Simulation summary

BiAuTe (space group P3m1); r2SCAN+rVV10; mean Bader effective charge QB of Bi 0.67 e; mean Bader effective charge QB of Au -0.49 e; mean Bader effective charge QB of Te -0.19 e
UBr4F (space group I4/m); r2SCAN+rVV10; mean Bader effective charge QB of U 2.45 e; mean Bader effective charge QB of Br -0.43 e; mean Bader effective charge QB of F -0.72 e
Ag8SeF6 (space group R-3); r2SCAN meta-GGA; mean Bader effective charge QB of Ag 0.61 e; mean Bader effective charge QB of Se -0.43 e; mean Bader effective charge QB of F -0.75 e
MnRhZnGa (space group F-43m); r2SCAN meta-GGA; mean Bader effective charge QB of Mn 0.62 e; mean Bader effective charge QB of Rh -0.95 e; mean Bader effective charge QB of Zn 0.19 e; mean Bader effective charge QB of Ga 0.14 e
C5H3CuIN3S (space group P21/c); r2SCAN+rVV10; mean Bader effective charge QB of Cu 0.70 e; mean Bader effective charge QB of C 0.53 e; mean Bader effective charge QB of N -1.33 e; mean Bader effective charge QB of H 0.10 e; mean Bader effective charge QB of S 0.14 e; mean Bader effective charge QB of I 0.19 e
C5H5CuN6O (space group P21/c); r2SCAN+rVV10; mean Bader effective charge QB of Cu 0.85 e; mean Bader effective charge QB of C 0.75 e; mean Bader effective charge QB of O -1.25 e; mean Bader effective charge QB of N -0.79 e; mean Bader effective charge QB of H 0.27 e
Y2Co4AlGe3 (space group P-4m2); r2SCAN meta-GGA; mean Bader effective charge QB of Y 1.73 e; mean Bader effective charge QB of Co -0.77 e; mean Bader effective charge QB of Al 1.55 e; mean Bader effective charge QB of Ge -0.64 e
K2Na3At5 (space group C2/m); r2SCAN+rVV10; mean Bader effective charge QB of K 0.83 e; mean Bader effective charge QB of Na 0.85 e; mean Bader effective charge QB of At -0.84 e
Sr6MgIn5 (space group Immm); r2SCAN meta-GGA; mean Bader effective charge QB of Sr 1.26 e; mean Bader effective charge QB of Mg -0.43 e; mean Bader effective charge QB of In -1.42 e
RhPdZnAl (space group P4mm); r2SCAN meta-GGA; mean Bader effective charge QB of Rh -1.41 e; mean Bader effective charge QB of Pd -1.05 e; mean Bader effective charge QB of Zn 0.44 e; mean Bader effective charge QB of Al 2.03 e
C6H15Cl3N3Sc (space group P21/m); r2SCAN+rVV10; mean Bader effective charge QB of N -1.16 e; mean Bader effective charge QB of H 0.06 e; mean Bader effective charge QB of Sc 1.99 e; mean Bader effective charge QB of C 0.46 e; mean Bader effective charge QB of Cl -0.73 e
Rb3Sc2UTe6 (space group C2/m); r2SCAN+rVV10; mean Bader effective charge QB of Rb 0.77 e; mean Bader effective charge QB of Sc 1.72 e; mean Bader effective charge QB of U 1.72 e; mean Bader effective charge QB of Te -1.25 e
PbInI2Cl (space group Cmcm); r2SCAN+rVV10; mean Bader effective charge QB of Pb 1.11 e; mean Bader effective charge QB of In 0.72 e; mean Bader effective charge QB of I -0.56 e; mean Bader effective charge QB of Cl -0.72 e
Pd5Pt2 (space group C2/m); r2SCAN meta-GGA; mean Bader effective charge QB of Pd 0.07 e; mean Bader effective charge QB of Pt -0.17 e
Sr2NiSb2 (space group C2/m); r2SCAN+rVV10; mean Bader effective charge QB of Sr 1.39 e; mean Bader effective charge QB of Ni -0.51 e; mean Bader effective charge QB of Sb -1.13 e
FeSiO3 (space group Pbca); r2SCAN+U; mean Bader effective charge QB of Fe 1.51 e; mean Bader effective charge QB of Si 3.32 e; mean Bader effective charge QB of O -1.61 e